Calculated properties

When F<sub>8</sub>OW<sub>2</sub> (C2/m, no. 12) (+2.4% isotropic strain within the (001) plane) is calculated with r²SCAN+rVV10, the b lattice parameter is 8.897 Å, the c lattice constant is 6.491 Å, the volumetric mass density is 5.119 g/cm^3, the mean nearest-neighbour distance is 1.882 Å, the minimum first-shell distance around F is 1.833 Å and the first-shell F bond distance (max.) is 2.087 Å.